First-principles data

LaPtAu2 (I4/mmm); DFT-PBEsol; softest optical mode frequency at q = 0 (negative if unstable) 61.50 cm^-1
tetragonal Mg2TaCu (I4/mmm); DFT-PBEsol; softest optical mode frequency at q = 0 (negative if unstable) 86.87 cm^-1; basal-plane resistivity due to electron-phonon scattering at room temperature 30.19 micro-ohm cm; e-ph resistivity at room temperature (I ∥ c) 33.17 micro-ohm cm; total EPC strength λ 0.363; electron mean free path λ (300 K) 4.873 nm
trigonal ZrNbCSn (P-3m1); DFT-PBEsol; softest optical mode frequency at q = 0 (negative if unstable) 74.33 cm^-1; basal-plane resistivity due to electron-phonon scattering at room temperature 15.58 micro-ohm cm; e-ph resistivity at room temperature (I ∥ c) 59.95 micro-ohm cm; total EPC strength λ 0.393; electron mean free path λ (300 K) 8.195 nm
rhombohedral Mg3Nb2O8 (R-3m); PET-OMAD-S+D3(BJ) (machine-learned potential); softest optical mode frequency at q = 0 (negative if unstable) 100.8 cm^-1
tetragonal Hf2ZrRh (P4/mmm), uniaxial [110] strain of -0.8%; DFT-HSE06; softest optical mode frequency at q = 0 (negative if unstable) 78.02 cm^-1
rhombohedral CdS (R3m), +0.75% isotropic strain within the (0001) plane; DFT-PBEsol; softest optical mode frequency at q = 0 (negative if unstable) 30.03 cm^-1
monoclinic NaHClBr (Cm), -0.75% isotropic strain within the (100) plane; r²SCAN+D3(BJ); softest optical mode frequency at q = 0 (negative if unstable) 75.33 cm^-1; average electronic part of the relative permittivity 2.495; long-wavelength refractive index n_∞ averaged over polarisation directions 1.580
La2AuSi (Pmmm); DFT-HSE06; softest optical mode frequency at q = 0 (negative if unstable) 47.89 cm^-1